Computed values

crystal & space group & case & functional & remark & result \\
\hline
L12 AgPt3 & - & Au_Pt, 1/24 substitution & PET-OMat-S (machine-learned potential) & - & substitutional energy 0.09 eV \\
Ta8Ti & I4/mmm & - & EAM (force field) & - & volume per atom 18.0 Å3/atom \\
V2NiS4 & P-1 & - & r2SCAN+SOC & - & near-Fermi-level density of states (DOS, window half-width ≈ 0.4 eV) 0.665 states/eV per atom \\
ordered Cd0.8Zn0.2S0.2Se0.8 & R3m & (11-20) face, 8.4 Å slab & LDA & - & conduction band minimum below the vacuum level 4.47 eV \\
Pt5Ge & C2/m & (110) surface, 8.9 Å film & HSE06 & - & calculated band gap 0.00 eV \\
Zr4Hf3N7 & R3 & P_N (site 2 of 3), 1/14 substitution & SCAN & doubtful: it includes the strain energy of another functional's geometry & substitutional energy 3.43 eV \\
tetragonal TlS & I4/mcm & (100) face, 11.5 Å slab & LDA & - & IP 5.78 eV \\
Al3Cu2PdZr3 & P31m & Zr_Al (q = 0), supercell of 27 atoms & optB88-vdW & - & near-Fermi-level density of states (DOS, window half-width ≈ 0.4 eV) 0.637 states/eV per atom \\